excess hole in strained CaO (ε = −2%, 0%) by our DFT code (PBEsol+U) => self-trapping energy 0.623 eV, hopping barrier 0.315 eV, optical depth 1.92 eV
hole polaron in rutile-type GeO$_{2}$ strained by +3% and +1.3% by VASP (tuned hybrid, single points) => self-trapping energy 0.147 eV, hopping barrier 0.311 eV, optical depth 1.68 eV
single hole in the zircon polymorph of HfSiO$_{4}$ subjected to 0% and −3% strains by VASP (tuned hybrid, single points) => self-trapping energy 0.417 eV, hopping barrier 0.286 eV, optical depth 1.98 eV
excess hole in strained MgO (ε = −1%, +1%) by our DFT code (PBEsol with a tuned U) => self-trapping energy 0.236 eV, hopping barrier 0.395 eV
excess hole in strained corundum-type In$_{2}$O$_{3}$ (ε = −2%, +1.3%) by HSE with exact exchange tuned to Koopmans' condition for each design => self-trapping energy 0.328 eV, hopping barrier 0.161 eV, optical depth 1.50 eV, energy left once the hole has gone 0.000 eV